DFT results

Q: What does RPBE give for RuO2 (P42/mnm, #136) (rutile-type structure, uniaxial tension along [001], other stresses relaxed) (remark: past the first instability in r2SCAN)?
A: The tensile stress (true) at 15% extension is 43.2 GPa, the tensile stress (true) at 17.5% extension is 45.2 GPa, the tensile stress (true) at 18.9% extension is 45.8 GPa, the tensile stress (true) at 20% extension is 45.5 GPa, the tensile stress (true) at 21.2% extension is 44.0 GPa and the tensile stress (true) at 22.5% extension is 41.5 GPa.

Q: What does RPBE + harmonic transition-state theory on rescaled rev-vdW-DF2 geometries and vibrations give for inward diffusion of S at the Ru(10-10) surface (1.4 S atoms/nm², from its most stable site on the surface to that 2.15 to 4.3 Å deep) (remark: not checked against measurements; rough, as the saddle is mainly a motion of other atoms; the saddle leads to a state with a displaced host atom)?
A: The log₁₀(k/s⁻¹) at 200 °C is -55.1, the log₁₀(k/s⁻¹) at 300 °C is -43.4 and the log₁₀(k/s⁻¹) at 400 °C is -35.1.